First-principles data

According to HSE12, rhombohedral GaCdAsS (R3m, rhombohedral) (under biaxial strain of +2% in the (0001) plane, other dimensions fixed) has a calculated band gap of 1.5 eV.
At the PBEsol level, monoclinic PbSiGe2 (C2/m, monoclinic) shows a lowest optical phonon at the zone centre (negative if imaginary) of 30.62 cm⁻¹.
According to optB86b-vdW, cubic MgAgAuY (F-43m, cubic) has a density of states within about 0.2 eV of the Fermi level of 0.651 states/eV per atom and a mean Fermi velocity of 5.766 10⁵ m/s.
According to PBEsol, trigonal BAl2P2As (P3m1, trigonal) has a calculated band gap of 0.5 eV.